Computed values

Calculations on C12H16INO2S (#4) with r2SCAN+rVV10 yield an effective electron mass in the a direction of 2.1 m0 and a me* along b of 2.7 m0.

With r2SCAN+rVV10, we obtain for C16H15NO2S (#2) an effective electron mass at 6° to the a direction of 8.7 m0 and an effective electron mass along a direction 4° from [010] of 29 m0.

With r2SCAN, we obtain for IrSSb (#61) an effective electron mass in the a direction of 0.54 m0, a me* along b of 0.78 m0 and an electron effective mass along the c axis of 0.86 m0.

Calculations on C5H3NI2 (#42) with r2SCAN+rVV10 yield a me* along b of 0.59 m0, an electron effective mass along the c axis of 0.80 m0 and an effective electron mass in the a direction of 3.0 m0.

Calculations on BaSe3SrZn (#62) with r2SCAN+rVV10 yield a me* along b of 0.26 m0, an effective electron mass in the a direction of 0.61 m0 and an electron effective mass along the c axis of 1.1 m0.

With r2SCAN+rVV10, we obtain for As4Ca3 (#43) an electron effective mass along the c axis of 0.26 m0, a me* along b of 0.28 m0 and an effective electron mass in the a direction of 1.1 m0.

With r2SCAN+rVV10, we obtain for I4NaY (#10) a me* along b of 0.35 m0, a me* at 10° from the (100) plane normal of 20 m0 and an electron m* at 10° relative to the c axis of 45 m0.

Calculations on AgRhS2 (P63/mmc) with r2SCAN yield a mn* parallel to the (001) plane of 0.35 m0 and an electron effective mass along the c axis of 0.28 m0.

Calculations on BaCoO2 (#152) with r2SCAN+U yield a mn* parallel to the (001) plane of 0.64 m0 and an electron effective mass along the c axis of 0.61 m0.

Calculations on N6Sr7Ti (#60) with r2SCAN yield an electron effective mass along the c axis of 0.46 m0, a me* along b of 0.72 m0 and an effective electron mass in the a direction of 0.75 m0.

With r2SCAN+rVV10, we obtain for BaAg2RuCl8 (P-1) an effective mass of electrons at an angle of 8° to [01−1] of 2.7 m0, an effective mass of electrons at an angle of 17° to [1−10] of 3.4 m0 and an effective mass of electrons at an angle of 15° to [110] of 49 m0.

Calculations on C21H21ClO3Sn (#146) with r2SCAN+rVV10 yield a mn* parallel to the (001) plane of 1.8 m0 and an electron effective mass along the c axis of 0.92 m0.